DFT results

ScZn$_6$Zr$_2$(10$\bar{1}$0) slab (#191), 19.2 Å slab / vdW-DF2 / vacuum work function: 4.6 eV
BMo, slab model of the (100) surface, ≈8 Å thick, Mo → Fe substitution at the outermost Mo sites / optB86b-vdW / vacuum work function: 4.7 eV
ordered In$_{0.6}$Ga$_{0.4}$Te(010) slab (#12), 8.5 Å slab / HSE / vacuum work function: 4.6 eV
Ga$_2$Ru$_3$V$_3$(11$\bar{2}$0) slab (#160), 8.4 Å slab / GGA-PBEsol / vacuum work function: 4.7 eV
Pd$_4$Pt$_5$(001) slab (#71), 11.7 Å slab / r²SCAN / vacuum work function: 5.5 eV
GaNi$_4$Pt$_4$, slab model of the (100) surface, ≈8-Å-thick layer with the outermost Ni substituted by Au, indices in the ordered crystal's lattice basis / HSE / vacuum work function: 4.9 eV
Ti5Ru (P63/mmc), (10-10) surface, 9.4 Å film / GGA-PBEsol / vacuum work function: 3.9 eV
AsN$_2$SZr$_4$(11$\bar{2}$0) slab (#187), 8.4 Å slab / DFT-LDA / vacuum work function: 3.6 eV
BaGe$_2$Mg$_2$Zn$_2$(11$\bar{2}$0) slab (#166), 6.7 Å slab / vdW-DF-cx / vacuum work function: 3.0 eV
FeSc$_4$Te(001) slab (#15), 7.6 Å slab / HSE / vacuum work function: 3.1 eV
C$_3$Ta$_2$Zr(010) slab (#15), 9.6 Å slab / r2SCAN+rVV10+SOC / vacuum work function: 3.3 eV
AsCo$_2$Te$_2$ (#194), two-dimensional crystal, 2-layer / DFT-LDA / vacuum work function: 4.8 eV
Ca$_2$GePt$_2$(100) slab (#43), 4.9 Å slab / GGA-PBEsol / vacuum work function: 3.6 eV
Y2IrSi (Amm2), (010) surface, 8.3 Å film / GGA-PBEsol / vacuum work function: 3.5 eV
Mn$_3$Sb, slab model of the (111) surface, ≈9 Å thick, Mn → Fe substitution at the outermost Mn sites / DFT-LDA / vacuum work function: 4.7 eV
AgBaZn$_2$(11$\bar{2}$0) slab (#160), 4.5 Å slab / r²SCAN / vacuum work function: 2.8 eV